First-principles data

TASK run on near-interface V_Ga at Al2SiO5/GaN(0001), d = 6.1 Å from interface 1 into GaN, (0001) Ga-face of GaN abutting Al2SiO5, NN: 4 N (remark: one site in one model; one charge is only metastable; the defect moves or rebonds away from this site; not converged with the cell's size; the same calculation in HSE06 missed its lab check) finished: thermodynamic charge-state transition energy (+4/+3) from the valence band top of GaN = -0.47 eV
HSE06//r²SCAN+rVV10 run on α-cristobalite SiO2(101) with 4.9 F per nm², after replacing 1.8 O per nm² by 2 F each, reaction O(surface) + 2 HF(g) → 2 F(surface) + H2O(g), 1.63 nm² cell (remark: not checked against measurements) finished: average reaction energy from zero to this coverage = -0.71 eV, mean energy change of the reaction on going from 1.2 nm⁻² to this coverage = -0.74 eV